Calculated properties

Boltzmann equation in PET-MAD, on a structure that the potential relaxed and DFT didn't run on InSnSiAs [R3m], temperature: 300 finished: mean lattice thermal conductivity at 300 K by the Boltzmann equation in a learned potential = 28.30 W/(m K), lattice thermal conductivity in its best direction at 300 K by the Boltzmann equation in a learned potential = 29.12 W/(m K), lattice thermal conductivity in its worst direction at 300 K by the Boltzmann equation in a learned potential = 26.65 W/(m K), ratio of the best direction's lattice thermal conductivity to the worst's at 300 K by the Boltzmann equation in a learned potential = 1.09, mean lattice thermal conductivity with one isotope of each element at 300 K by the Boltzmann equation in a learned potential = 29.04 W/(m K), mean width of the phonons, as a share of their frequency, at 300 K by the Boltzmann equation in a learned potential = 0.76 %
r2SCAN run on Y3SnSe2 [P-3m1] finished: density = 5.73 g/cm³, energy above competing phases = 58 meV/atom, cohesive energy = 5.07 eV/atom, states at Fermi level = 0.34 per eV per atom
r2SCAN run on ScMnPd2 [P4/mmm] finished: volume = 16.4 Å³ per atom
a learned potential, on a structure that the potential relaxed and DFT didn't run on Cu2TiO4 [Imma] finished: volume by a learned potential, on a structure that it relaxed and DFT didn't = 10.62 Å³ per atom, formation energy by a learned potential, on a structure that it relaxed and DFT didn't = -1.748 eV per atom, energy above rivals by a learned potential, on a structure that it relaxed and DFT didn't = 88 meV per atom
r2SCAN run on Sc2BS [R-3m], (10-11) surface plane finished: surface energy = 0.55 J/m²
phonons at Γ and the response to a field (r2SCAN+rVV10) run on Ag3Ge5P6 [I-43m], temperature: 900, bands: hse06, carriers: electrons, doping: 19 finished: static permittivity, as AMSET was given it = 18.1, polar phonon's effective energy = 16 meV
r2SCAN+DMFT at 600 K with no U on the anions run on TiNb2V2O6 [Cmcm], double counting: following, bands: r2scan, kelvin: 600, wavelength: 633 finished: gap of the paramagnet in DMFT's optics = 1.3 eV, reflectance at 633 nm by DMFT = 36 %, absorption coefficient at 633 nm by DMFT = 21.2 per μm, photon energy at which an insulator's absorption reaches 5 per μm by DMFT = 1.5 eV, solar absorptance of an insulator's 200 nm film by DMFT = 64 %
r2SCAN run on LaBiAl2O6 [R3], (01-15) surface plane finished: surface energy = 1.39 J/m²
strained cells' stresses (r2SCAN+U) run on NaLiAg6Ni2Pd2O12 [R3], temperature: 600, bands: hse06, carriers: electrons, doping: 19 finished: longitudinal modulus, as AMSET was given it = 188 GPa
r2SCAN, intrinsic part, bands filled at 300 K run on Ti3WIr4 [I4/mmm] finished: spin Hall conductivity in r2SCAN = -121 ħ/e S/cm, spin Hall conductivity in r2SCAN with the spin along its own flow = 51 ħ/e S/cm
Boltzmann equation in PET-MAD, on a structure that the potential relaxed and DFT didn't run on Na2CuAuO4 [P2/m], temperature: 300 finished: share of the lattice thermal conductivity that is tunnelling between modes at 300 K by the Boltzmann equation in a learned potential = 3.13 %, share of the heat-carrying phonons' scattering that is by four-phonon collisions at 300 K by the Boltzmann equation in a learned potential = 10.4 %, free path beyond which half of the heat is carried at 300 K by the Boltzmann equation in a learned potential = 16.2 nm, lattice thermal conductivity along a at 300 K by the Boltzmann equation in a learned potential = 2.61 W/(m K), lattice thermal conductivity along b at 300 K by the Boltzmann equation in a learned potential = 24.89 W/(m K), lattice thermal conductivity along c at 300 K by the Boltzmann equation in a learned potential = 4.68 W/(m K)
r2SCAN run on MgNbO3 [R3c] finished: calculated band gap = 0.00 eV
r2SCAN run on YMgGa6 [P4/mmm] finished: magnetic moment = 0.00 μB per atom
r2SCAN run on HfTaCN [P4/mmm] finished: density = 14.08 g/cm³, cohesive energy = 7.92 eV/atom, states at Fermi level = 0.31 per eV per atom
r2SCAN run on Sc2WC3 [Immm] finished: magnetic moment = 0.00 μB per atom
r2SCAN+rVV10 run on ZnIn2Ga2As4Te [R3m] finished: volume = 25.9 Å³ per atom
optB86b-vdW run on LaN [R3m] finished: formation energy = -1.49 eV per atom; vs measured: LaN (rock-salt, Fm-3m): formation enthalpy -303.34 kJ/mol (298 K)
HSE06 run on LiVSe2 [P63/mmc] finished: calculated band gap = 1.52 eV
r2SCAN run on MnBeB3 [Pmn21] finished: magnetic moment = 0.00 μB per atom
r2SCAN+rVV10 run on LaAcO2Te [Pmmn], (130) surface plane finished: ionization energy = 3.62 eV
r2SCAN, from the optical spectrum run on Li2BaY2Sc2Te6 [R-3m] finished: plasma energy of the free electrons = 2.43 eV
r2SCAN, quasi-harmonic to first order run on Hf2B2N [R-3m] finished: mean linear thermal expansion at 300 K by r2SCAN = 5.7 10⁻⁶/K, mean linear thermal expansion from 300 to 1000 K by r2SCAN = 7.1 10⁻⁶/K, mean Grüneisen parameter at 300 K by r2SCAN = 1.59, thermal pressure coefficient at 300 K by r2SCAN = 4.43 MPa/K, thermal expansion along a at 300 K by r2SCAN = 5.5 10⁻⁶/K, thermal expansion along b at 300 K by r2SCAN = 5.5 10⁻⁶/K
DD-RSH-CAM run on bixbyite Al2O3 [Ia-3] finished: calculated band gap = 9.33 eV; vs measured: Al2O3 (α (sapphire), R-3c): band gap 8.8 eV
r2SCAN+rVV10 run on Tl4BaTe3 [P4/ncc] finished: calculated band gap = 0.74 eV